Calculated properties

[r2SCAN] MnPt₁₂In₃ in P4/mmm: modulus of rigidity = 66.6 GPa, modulus of elasticity = 181 GPa, lateral contraction ratio ν = 0.36, mass per unit volume = 17.9 g/cm3, bulk modulus −V(∂P/∂V) = 220 GPa, universal anisotropic index = 0.39
[r2SCAN] Pt₂SnSe₃ in P3̄m1: mean atoms-in-molecules (AIM) charge on Pt = -0.14 e, mean atoms-in-molecules (AIM) charge on Sn = 0.88 e, mean atoms-in-molecules (AIM) charge on Se = -0.20 e
[r2SCAN] Pb2NdAl3O8 in Pn-3m: CBM effective mass = 0.80 mₑ
[r2SCAN] LaZn₂Ga in Amm2: mean atoms-in-molecules (AIM) charge on La = 1.35 e, mean atoms-in-molecules (AIM) charge on Zn = -0.38 e, mean atoms-in-molecules (AIM) charge on Ga = -0.58 e